Simulation summary

crystal & system & theory & remark & result \\
\hline
the reaction Al(EtCp)(CH3)2* → Al(CH3)2* + (EtCp)* on Al/Co-terminated CoAl(110) & - & harmonic transition-state theory on r²SCAN+rVV10//rev-vdW-DF2 & the same calculation in rev-vdW-DF2 missed its lab check on barriers; the energy of spin polarization is rev-vdW-DF2's; only an estimate, as no saddle converged; the slab's lower magnetic state isn't used & log10 of the forward rate constant in s⁻¹ at 200 °C 10.5; log10 of the forward rate constant in s⁻¹ at 300 °C 11.1; log10 of the forward rate constant in s⁻¹ at 400 °C 11.6; log10 of the reverse rate constant in s⁻¹ at 300 °C, per site at unit coverages 10.2; log10 of the reaction probability per gas-surface collision at 300 °C 0.0 \\
an antiparallel bilayer of HfS2 in AbC AcB stacking & under a vertical pressure of 4 GPa, sites lettered from the bottom, anions in capitals & r²SCAN+rVV10 & not checked against measurements & E$_{v}$(Γ) vs. top-surface vacuum level -6.674 eV; layer-projected weight of the valence band maximum (VBM) on layer 1 from the bottom 56 %; layer-projected weight of the valence band maximum (VBM) on layer 2 from the bottom 44 %; M-valley conduction band edge E$_{c}$ relative to the vacuum level on the upper side -5.111 eV; proportion of the conduction-band-edge state localised in layer 1 from the bottom 42 %; proportion of the conduction-band-edge state localised in layer 2 from the bottom 58 % \\
5-atom Al nanocluster on adsorbate-free beta-Si$_{3}$N$_{4}$(0001) & adsorbed without reacting with the surface & r²SCAN+rVV10 & this method missed its lab check; the surface is metastable, as it has a lower form & energy of the heaped or upright form less the flat-lying form 0.68 eV \\
La-substituted wurtzite Zn$_{0.67}$Mg$_{0.33}$O (cation-site fraction 8.33%) with compensating cation vacancies (cation-site fraction 4.17%) & zero stress, one Zn$_{26}$Mg$_{16}$La$_{4}$O$_{48}$ special quasirandom structure (SQS) & GGA-PBEsol & not checked against measurements & thickness coupling coefficient kt² 14.6 % \\